## Sc2TeSe in Fd-3m
DFT (r2SCAN) results
V/N: 22.9 Å³/atom

## Mg₂₃GeN₁₆ in P1
r2SCANh results
enthalpy of formation: -0.83 eV atom⁻¹

## ZnVOF₅ in I4mm
r2SCAN+rVV10 results
density: 3.40 g cm⁻³
energy above the lowest-energy combination of other phases: 33 meV/atom
atomisation energy per atom: 4.51 eV atom⁻¹

## TiRu₂OsAl₂ in P-3m1
DFT (r2SCAN) results
bulk modulus: 234 GPa

## (211)-oriented HfZr₂S surface in P4₂/n
DFT (r2SCAN) results
surface energy σ: 1.49 J m-2

## TiNb2Co2NiSi3 in P21/c, (110) surface, no spin
DFT (r2SCAN) results
surface energy σ: 2.68 J m-2

## BaSrMg4N4 in P-3m1, (01-14) surface
DFT (r2SCAN) results
surface energy σ: 0.85 J m-2

## Bi2Al4O9 in Pbam
G₀W₀@r2SCAN results
computed G₀W₀ quasiparticle band gap: 4.88 eV

## (0001)-oriented AcGe₃ surface in P6₃/mmc
DFT (r2SCAN) results
workfunction: 3.45 eV

## ScFeCo in Imma
DFT (r2SCAN) results
charge-current spin polarization Pj (majority spin positive): 27 %
ħω_p (minimum over directions): 3.68 eV
maximum plasma frequency over all directions: 4.20 eV
resistivity–MFP product: 15.0 10⁻¹⁶ Ω m²
minimum ρλ over the transport axes: 12.2 10⁻¹⁶ Ω m²
ρ × λ (worst-case axis): 17.8 10⁻¹⁶ Ω m²

## ScZrCo₂Si₂ in Pmc2₁
DFT (r2SCAN) results
density: 5.82 g cm⁻³
energy above the lowest-energy combination of other phases: -1 meV/atom
atomisation energy per atom: 5.55 eV atom⁻¹
N(EF): 0.24 per eV per atom

## Sc4GeSe2 in Cmcm
DFT (r2SCAN) results
remark: the magnetic order is undecided
highest magnetic moment on any atom: 0.09 Bohr magnetons
μ_0M_s: 0.04 T
spin polarization ratio at the Fermi energy (absolute value): 10 %
E(lowest non-FM order) − E(FM): 1 meV per magnetic atom

## Sc₃Nb₃F₂₀ in P1
DFT (r2SCAN) results
V/N: 14.3 Å³/atom

## Mg2Ti3O8 in P4332, (210) surface
DFT (r2SCAN) results
surface energy σ: 1.13 J m-2

## MgZnBe2Te4 in P2/m
hybrid DFT (HSE06) results
Nv*K* for holes (HSE06): 0.9
smallest principal hole effective mass (HSE06): 0.46 m₀
HSE06-calculated hole mass mh along the highest-mass direction: 1.08 m₀
minimum same-k energy spacing between the topmost valence band and the next near the valence band maximum in HSE06: 0.08 eV
assured hole complexity factor calculated with the HSE06 hybrid functional: 0.9
assured HSE06 hole DOS effective mass: 0.58 m₀

## (310)-oriented spinel CuZr₂S₄ surface
DFT (r2SCAN) results
workfunction: 4.69 eV

## Mn₄Sb₂O₉ in P-3c1
r2SCAN+U results
overpotential for water oxidation to O₂: 0.55 V
reaction free energy of the OH* → O* step: 1.78 eV
ΔG_OH*: 0.89 eV

## (0001)-oriented Bi₂Se surface in P-3m1
r2SCAN+rVV10 results
surface energy σ: 0.15 J m-2

## Rh₂Sn₂I in I4/mmm
DFT (r2SCAN) results
net magnetic moment μ: 0.00 μB per atom

## (001)-oriented K₂Zn₃Se₄ surface in Ibam
DFT (r2SCAN) results
remark: may be polar
surface energy σ: 0.89 J m-2

## LiZn₂AlS₄ in Pmn2₁
DFT (r2SCAN) results
enthalpy of formation: -1.22 eV atom⁻¹

## Ti₅Ge₄ in P6₃/mcm
DFT (r2SCAN) results
bulk modulus: 140 GPa

## V2O5 in P21/c
r2SCAN+U results
density: 3.22 g cm⁻³
energy above the lowest-energy combination of other phases: 15 meV/atom
measured: V2O5 (shcherbinaite, Pmmn): density 3.36 g/cm³ (synthetic)

## NaCaAsO₄ in Cmcm
r2SCAN+rVV10 results
DOS effective mass of electrons mde: 0.46 m₀
hole density-of-states effective mass: 6.06 m₀
smallest splitting between the lowest and next conduction bands near the conduction band minimum: 2.20 eV
lightest principal electron mass: 0.45 m₀
electron effective mass in the heaviest direction: 0.48 m₀
energy of the lowest opposite-spin conduction state above the conduction band minimum: 0.00 eV

## (111)-oriented NiPtBe₂ surface in Fm-3m, nonmagnetic calculation
DFT (r2SCAN) results
workfunction: 4.78 eV

## GaSe in P-3m1
r2SCAN+rVV10 results
net magnetic moment μ: 0.00 μB per atom

## Ba₂As₂O₇ in Pnma
a search for surface states (r2SCAN) results
computed in-gap extent of unoccupied surface states below the bulk CBM: 0.00 eV
computed extent of occupied surface states into the band gap: 0.00 eV
computed total in-gap energy width of surface states: 0.00 eV

## CuHgBeAlTe₄ in I-4
r2SCAN+rVV10 results
net magnetic moment μ: 0.00 μB per atom

## Th₃As₂Se in Immm
DFT (PBEsol) results
enthalpy of formation: -1.47 eV atom⁻¹

## Li18CaMg2Hf6Zr6N24 in C2/m
hybrid DFT (HSE06) results
computed energy gap: 2.53 eV

## (10-1)-oriented La₇Ti₈Sb₈AsO₄₈ surface in P1
DFT (r2SCAN) results
surface energy σ: 0.94 J m-2

## (111)-oriented CuAu₂NbSe₄ surface in P-42m
r2SCAN+rVV10 results
remark: may be polar
surface energy σ: 0.65 J m-2